Simulation summary

| compound | space group | case | method | remark | result |
|---|---|---|---|---|---|
| TiO$_2$(001) (anatase, hydroxylated, terminal OH at 4.7 nm⁻²) | - | surface Ti atom (bonded to 6 O; 1.5 Å below the adsorbate-free surface's top heavy atom) beside intact adsorbed ClF3, θ = 0.78 nm⁻² | r2SCAN on r2SCAN+rVV10 geometries | the real surface's full reconstruction is left out; partly dissociated, with a bond stretched by over 18% | Bader charge of Ti (ground state) 2.34 e; Bader charge of Ti (with the core hole, counting its charge) 2.14 e |
| hexagonal tantalum mononitride (TaN) | #189 | vacancy-mediated migration of Ti, substitutional on the Ta site, paired with V_Ta | DFT (r2SCAN) | - | Bader charge of Ti (at the transition state) 1.79 e; magnetic moment of Ti (at the transition state) 0 μB; relaxation volume (at the transition state) -2.4 Å³; shortest Ti-N distance (at the transition state) 2.11 Å |
| adsorbate-free Pt(111) | - | Ti atom (in Cl2Ti; bonded to 2 Cl, and to 4 Pt of the surface) of the adsorbed product of the step TiCl3* → TiCl2* + Cl* (earlier: TiCl4 dissociates at its bond to Cl), θ = 0.94 nm⁻² | r2SCAN on r2SCAN+rVV10 geometries | the program warned about the relaxation's electronic state; the product may have lower forms | Bader charge of Ti (ground state) 1.77 e; Bader charge of Ti (with the core hole, counting its charge) 1.43 e; adsorbate's gain of Bader electrons with the core hole (which overstates the charge transfer) 1.19 |